DFT results

| Formula | Space group | System | Method | Remark | Result |
|---|---|---|---|---|---|
| Lu2WO6 | P2/c | O vacancy, site 4g at 0.35 0.03 0.07 | r2SCAN with HSE06 band edges | further charges may be stable | number of unpaired electrons (q = +2) 0.00; number of unpaired electrons (q = +1) 1; number of unpaired electrons (q = 0) 0.00 |
| Y3O4Br | Cmcm, orthorhombic | Mg(Y) defect, 4c (0, 0.38, 0.25) | r2SCAN with HSE06 band edges | - | number of unpaired electrons (q = 0) 1; number of unpaired electrons (q = -1) 0.00 |